DFT results

In3P2Sb (010) surface (Imm2, No. 44), 12.9 Å slab / DFT (PBEsol) / mean nearest-neighbor separation: 2.579 Å / film thickness measured between the outermost atomic centers: 11.27 Å / minimum distance between any two atoms: 2.535 Å
AlCu (11-20) surface (R-3m, No. 166), 8.2 Å slab / DFT (PBEsol) / mean nearest-neighbor separation: 2.537 Å / film thickness measured between the outermost atomic centers: 7.037 Å / minimum distance between any two atoms: 2.446 Å
bcc Fe (001) surface, 9.8 Å slab / DFT (PBEsol) / mean nearest-neighbor separation: 2.402 Å / film thickness measured between the outermost atomic centers: 8.347 Å / minimum distance between any two atoms: 2.398 Å
TiW2 (100) surface (Fmmm, No. 69), 9.5 Å slab / DFT (PBE) / mean nearest-neighbor separation: 2.623 Å / film thickness measured between the outermost atomic centers: 7.909 Å / minimum distance between any two atoms: 2.504 Å
C54 TiSi2 (010) surface (Fddd, No. 70), 10.2 Å slab / DFT-LDA / mean nearest-neighbor separation: 2.488 Å / film thickness measured between the outermost atomic centers: 9.195 Å / minimum distance between any two atoms: 2.466 Å
Mo2Te3S (Cm), sheet, 1 layer / r2SCAN+rVV10 / mean nearest-neighbor separation: 2.562 Å / thickness between the outermost atoms: 3.732 Å / length of lattice vector a: 3.442 Å / b-axis lattice constant: 5.947 Å
Nb2Se3 (010) surface (P21/m, No. 11), 6.9 Å slab / DFT (PBE) / mean nearest-neighbor separation: 2.497 Å / film thickness measured between the outermost atomic centers: 6.224 Å / minimum distance between any two atoms: 2.416 Å
PtAs2 (11-20) surface (P-3m1, No. 164), 3.6 Å slab / DFT (PBE) / mean nearest-neighbor separation: 2.467 Å / film thickness measured between the outermost atomic centers: 1.865 Å / minimum distance between any two atoms: 2.467 Å